{"formula": "gas-phase reaction W(NMe2)6 + NH3 → W(NH2)(NMe2)5 + HNMe2", "xc": "PBE0-D3(BJ)", "remark": "not checked against measurements", "reaction enthalpy at 298 K [kJ/mol]": 13.7, "reaction entropy at 298 K and 1 bar [J/(mol K)]": 55}
{"formula": "non-crystalline SiO₂ of normal mass density from a bond-switching simulation", "case": "one CH4 molecule, most favorable site in one cell, center to nearest glass atom 3.07 Å before insertion, shortest contact after insertion 2.56 Å for H–O", "xc": "PBE0-D3(BJ) on r2SCAN+rVV10 geometries", "remark": "not checked against measurements; the glass is a bond-switching model", "solution energy (from the free gas, negative if bound) [eV]": -0.29}
{"formula": "amorphous indium gallium zinc oxide with an atomic ratio of In:Ga:Zn = 1:2:1", "case": "O atom (neighbours Ga at 1.86 Å (which has 4 O), Zn at 1.97 Å (4 O), Ga at 2.14 Å (5 O), In at 2.37 Å (6 O)), sample 3, generated by quenching, no defect introduced, smeared by 1 eV, energy axis anchored to the peak position measured for ZnO", "xc": "LAK with a full core hole on r2SCAN geometries", "remark": "not checked against measurements; a learned potential made the glass", "peak cross-section of the O K-edge absorption (1st of 3 peaks) [Mb]": 0.95, "peak cross-section of the O K-edge absorption (2nd of 3 peaks) [Mb]": 0.79, "peak cross-section of the O K-edge absorption (3rd of 3 peaks) [Mb]": 0.36}
{"formula": "single interstitial Nb atom in a-Ti₄₂C₁₇N₄₁", "case": "relaxed from the largest voids, site-averaged", "xc": "r2SCAN", "remark": "a learned potential made the glass", "Bader charge of Nb (at rest) [e]": 1.66, "Bader volume of Nb (at rest) [Å³]": 13.1, "magnetic moment of Nb (at rest) [μB]": 0.0, "distance from Nb to its nearest atom (at rest) [Å]": 2.10}
{"formula": "wurtzite GaN with Zn on 16.7% of the cation sites and Si on 16.7% of the cation sites", "case": "(0001) film at +2% biaxial strain, one quasi-random Ga32Zn8Si8N48 cell", "xc": "r2SCAN", "remark": "not checked against measurements", "lattice constant a [Å]": 3.218, "lattice constant c [Å]": 5.086}
{"formula": "interstitial H in amorphous In-Ga-Zn oxide (In:Ga:Zn = 5:1:6)", "xc": "HISS", "remark": "a learned potential made the glass; not checked against measurements; some of its traps are shallow in r2SCAN, and may ionise in a larger cell", "standard deviation over samples of the transition level (+1/-1, between each charge's most stable site) [eV]": 0.14}
{"formula": "capacitor stack at 0 V (film: wurtzite Al₀.₆₇Sc₀.₃₃N (0001), both electrodes: Re (0001))", "case": "8 cation planes across the film, ordered cation sublattice with zigzag chains of the minority species, film's in-plane lattice imposed on hcp Re, abrupt interfaces and a single domain assumed", "xc": "HSE06 band edges on the r2SCAN+rVV10 line-up", "remark": "this method missed its lab check", "electron barrier (interface that the polarization points away from) [eV]": 1.55, "electron barrier (interface that the polarization points toward) [eV]": 1.65, "hole barrier (interface that the polarization points away from) [eV]": 2.69, "hole barrier (interface that the polarization points toward) [eV]": 2.59}
{"formula": "gas-phase oxidative addition of NH₃ to MoBr₄ to form MoH(NH₂)Br₄", "xc": "ωB97X-D3(BJ)", "activation entropy at 298 K and 1 bar (from separated reactants, singlet path) [J/(mol K)]": -153.1, "zero-point contribution to the activation enthalpy (from separated reactants, singlet path) [kJ/mol]": 0.4}